[HSE06] α-Al2O3 [R-3c], interstitial Zn, in the lowest form on its migration path (remark: a rival form or path lies close; not checked against measurements): relaxation volume at charge +2, Fermi level at the top of the valence band = 12.7 Å^3, relaxation volume for q = +2, EF at the CBM = 29.1 Å^3
[PBE0-D3(BJ)] gas-phase reaction SiMe2(OMe)2 + NH3 → SiMe(NH2)(OMe)2 + CH4: heat of reaction at 298 K (ΔH, negative if exothermic) = -61.7 kJ mol⁻¹, reaction entropy at 298 K and 1 bar = 1 J/(mol K)
[PBEsol on r²SCAN geometries] molybdenum disilicide [#139], interstitial W (W_i) diffusion (remark: not checked against measurements): barrier to migration parallel to the (001) plane = 1.29 eV, migration energy for three-dimensional diffusion = 2.68 eV, relative energy of the true interstitial configuration, referenced to the most stable configuration with the atom on a host site = 0.09 eV, activation energy for migration as a true interstitial, with no stop on a host atom's site = 1.20 eV
[r2SCAN] a-InGaZnO (In:Ga:Zn = 3:1:2), In atom (bonded to 5 O; 3.98 Å from the defect) at an O vacancy (charge 0; the missing O was bonded to 2 In, 1 Ga and 1 Zn; nearest metals In at 1.5 Å, In at 1.7 Å, Ga at 2.3 Å, Zn at 2.9 Å and Ga at 3.4 Å) (remark: not checked against measurements; a learned potential made the glass; includes a lasting rearrangement of the glass; with the core hole its sign may differ): initial-state ΔBE(In 1s) vs. the In mean in the defect-free film = -0.04 eV, change in the atom's initial-state In 1s binding energy on introducing the defect = 0.05 eV
[r²SCAN ΔSCF on r²SCAN+rVV10 geometries] W(110) (clean surface), Si atom (in C5H16NSi2; bonded to N and 3 C) of reacted SiMe3(NHSiMe3) (split into C5H16NSi2 (on W) and CH3 (on W)), coverage 0.88 per nm² (remark: not checked against measurements; other products may be lower): core-level Si 2p3/2 binding-energy shift (relative to Si bonded to N and 3 C in gaseous SiMe3(NHSiMe3), after adding the adsorbate-free surface's work function) = 0.07 eV, initial-state part of the Si 2p3/2 shift (relative to Si bonded to N and 3 C in gaseous SiMe3(NHSiMe3), after adding the adsorbate-free surface's work function) = 1.84 eV, final-state (screening) part of the Si 2p3/2 shift (relative to Si bonded to N and 3 C in gaseous SiMe3(NHSiMe3), after adding the adsorbate-free surface's work function) = -1.77 eV
[r2SCAN] titanium mononitride [#225], Al_N center, rich limits set by the pure elements or spontaneous vacancies, ignoring other compounds (remark: not checked against measurements): solution energy of Al under Ti-rich conditions, relative to bulk Al = 6.28 eV, solution energy of Al under N-rich conditions, relative to bulk Al = 8.49 eV
[r²SCAN + Landauer transport] S at the (10-12)[1-210] symmetric tilt grain boundary in hcp Ru, substituting for Ru, 2.92 solute atoms per nm² (remark: this method missed its lab check on pure metals' clean boundaries; may not be converged): RA_doped − RA_clean = 0.080 fΩ m², Sharvin-corrected specific resistance = 0.625 fΩ m², mean electron reflectivity = 52.1 %, Landauer conductance divided by cross-sectional area = 0.8337 ×10¹⁵ S/m²
[rev-vdW-DF2//r²SCAN+rVV10] bare Cu(111) slab, reaction SiH3(NiPr2) → C6H16NSi* + H* (by C-H scission; SiH3(NiPr2) = (diisopropylamino)silane), 0.88 nm² cell (remark: r2SCAN+rVV10 missed its lab check on barriers): transition-state energy relative to the adsorbed state = 1.07 eV, transition-state energy referenced to the reactants at infinite separation = 0.34 eV
[r²SCAN+rVV10] pseudomorphic Ta film on W(110), 2 monolayers: work function = 5.16 eV, d_min(first layer–W_sub) = 2.79 angstrom, first-layer Bader charge per atom = 0.33 e, absolute value of the Hirshfeld-projected spin moment per atom, top layer = 0.00 μB, first moment of the top layer's d-projected DOS relative to EF = 1.30 eV
[r²SCAN+rVV10] Si(111), with one Cl on each top Si atom, etch step (*Si)3SiCl + Cl2(g) → (*Si)2SiCl2 + *SiCl (Cl2 breaking the Si-Si back bond), 1.15 nm² cell (remark: not checked against measurements; a ligand bridges two atoms, which the equation doesn't show): product energy with respect to the separated reactants = 0.97 eV
[r2SCAN] bcc Mo with interstitial C at its asymmetric 48.9° Σ51 grain boundary (1 -4 0)/(-10 -2 7), site ranked 2 of 123 from the most stable by a learned potential, 0.81 solute atoms per nm² (remark: not checked against measurements): energy of segregation from the most favorable bulk Mo site (negative for exothermic segregation) = -2.22 eV
[optB88-vdW//rev-vdW-DF2] Al(CH3)3 adsorbate on the aluminum-terminated (100) face of RuAl already covered by 14.9 additional aluminum atoms per square nanometer, 1.07 nm² cell (remark: the same calculation in rev-vdW-DF2 missed its lab check on clean surfaces; an adsorbed state may be short-lived; the layer is metastable): adsorbate binding energy (negative = attractive) = -0.65 eV
[r²SCAN+rVV10] isolated slab with 7 metal-atom layers built from bulk ferroelectric Pca21 HfO2 in the (010) orientation, polar axis c, bare (remark: not checked against measurements): mean cation Bader charge QB in cation layer 7 from the higher-vacuum-level side = 2.59 e
[HISS] aluminum substituting for gallium near the interface of amorphous Al2O3 on amorphous InGa3Zn2O8, 0.3 Å into the amorphous InGa3Zn2O8 from interface 1, at a site bonded to 4 O, Fermi level at the VBM of amorphous InGa3Zn2O8, against fcc Al and α-Ga (remark: one site in one model; a hybrid's energy for a metal is a doubtful reference; not checked against measurements): formation energy (q = 0) = -2.87 eV
[HSE06] monoclinic ZrO2 [P21/c], Ba on Zr's site: shortest Ba–O separation, defect charge -1 = 2.38 angstrom, distance of the Ba atom from the lattice site, charge -1 = 0.39 angstrom, shortest Ba–O separation, defect charge -2 = 2.35 angstrom, distance of the Ba atom from the lattice site, charge -2 = 0.23 angstrom
[HSE06 on r²SCAN geometries] amorphous Ga2O3 (a-Ga2O3), O atom (bonded to 3 Ga; 3.08 Å from the defect) (the 3rd highest in coupling of 3 such) at an O vacancy (charge 0; the missing O was bonded to 3 Ga; nearest metals Ga at 1.3 Å, Ga at 1.8 Å, Ga at 1.9 Å, Ga at 3.2 Å and Ga at 3.4 Å) (remark: such values missed their lab check; a learned potential made the glass; includes a lasting rearrangement of the glass): ¹⁷O quadrupolar coupling constant C_Q = 5.37 MHz
[a mean-field microkinetic model on rev-vdW-DF2 (worse than guessing on published processes)] thermal Rh ALD (CpRh(COD) + N2O) on Rh(111), doses: 10 Pa for 2 s then 100 Pa for 10 s, with 5 s purges, cod: 1,5-cyclooctadiene (remark: this model missed its lab check; the model has no sink for the precursor's carbon, so any that stays limits growth; rests on which adsorbates are assumed to crowd each other; the precursor may go on decomposing, so the real window may end far lower; the film may be impure): minimum temperature of the ALD window, scanned from 50 to 400 °C = 275 °C
[r²SCAN+rVV10] (01-12) surface of α-AlF3 at its pentacoordinate site, top Al atom (originally bonded to 5 F) carrying 1 SCH3 (the surface has 1 F fewer), 1.92 nm² cell: q_Bader(Al) = 2.62 e, Σq_Bader over the ligands = -0.71 e, displacement of the Al atom away from the surface = 0.15 angstrom, minimum Al-surface bond length = 1.78 angstrom, remaining surface coordination of the Al atom, ligands excluded = 5
[r2SCAN] α-quartz silicon dioxide [#154], F_O-V_Si pair, charge +1, C1 symmetry, local vibrational mode: the 2nd highest of 2 found about its light atoms, mainly a stretch of Si-F, in a phonon gap (remark: its lab check passed, but had no case like this; further local modes may be missing): change in harmonic wavenumber when one silicon-28 atom 1.57 Å from the defect's fluorine is replaced by silicon-30 = -13.7 cm⁻¹
[r2SCAN] a-InGaZnO (In:Ga:Zn = 3:1:1), O atom (bonded to 3 In and 1 Zn; 3.14 Å from the defect) at an O vacancy (charge 0; the missing O was bonded to 2 In and 2 Zn; nearest metals In at 1.8 Å, Zn at 2.0 Å, Zn at 2.1 Å, In at 2.4 Å and Zn at 3.2 Å) (remark: such values missed their lab check; a learned potential made the glass): ¹⁷O quadrupolar coupling constant C_Q = 3.02 MHz, electric field gradient asymmetry parameter = 0.67
[r²SCAN-D4/SMD//B3LYP-D4] the aqueous cleavage of the Zn-O bond of Zn(OH)(H2O)2-OZn(OH)(H2O)2 (a cluster model of an oxide of In, Ga, Zn or Sn, such as IGZO or ITO) by Cl⁻, 3 further explicit waters, etchant at 1 mol/L, a path on which the metal first binds the new group (remark: this method missed its lab check; the change with temperature is unreliable; the metal has fewer neighbors than in many solids, so may react far more easily than its film; the metal may hold too few waters; ωB97M-V's barriers on metals are below measured ones; forms with a further bridge, which can be much lower, were left out): log10 k (Eyring, per bond, k in s⁻¹, 80 °C, 1 M etchant) = 7.7
[optB86b-vdW on r²SCAN geometries] tantalum mononitride [#187], Si_i center (remark: not checked against measurements; it pushes an atom of N off its site): Si defect formation energy (reference: elemental bulk Si) = 8.63 eV
[r²SCAN-D4 on a saddle from the learned potential OrbMol-v2] the gas-phase oxidative addition Ir(CH2CHCH2)(CO)2 + H2 → IrH2(CH2CHCH2)(CO)2 (remark: not checked against measurements; DFT didn't confirm this saddle): electronic energy of the transition state for step 2 of 2 on the singlet pathway relative to the separated reactants = 21.0 kJ mol⁻¹
[r²SCAN ΔSCF on r²SCAN+rVV10 geometries] amorphous Si3N4 with NH2 and NH surface densities of 4.3 and 4.3 nm⁻², respectively, O atom (bonded to 2 O) of intact adsorbed O3, coverage 0.86 per nm² (remark: not checked against measurements; one small patch, and a learned potential made the glass; the surface is metastable, as it has a lower form; at best metastable, as a reacted form is lower): initial-state part of the O 1s shift (relative to O bonded to 2 O in gaseous O3) = -6.04 eV